Task: estimate the one-shot HSE06 on r2SCAN+rVV10 orbitals and geometries result for a vacuum-separated HfO₂ (101) slab containing 6 cation planes and constructed from the tetragonal structure (space group P42/nmc) (indexed on a 3.6 × 3.6 × 5.2 Å cell, with 2 H2O taken up on each face, doped with 2 Al for Hf and 1 O vacancy per 45 Å² cell, dopants in the second cation layer at the face with the lower vacuum level before doping) (remark: not checked against measurements; includes the doped film's leaving its phase).
Answer: solution energy (taking up corundum and giving off monoclinic HfO2) 0.502 eV per Al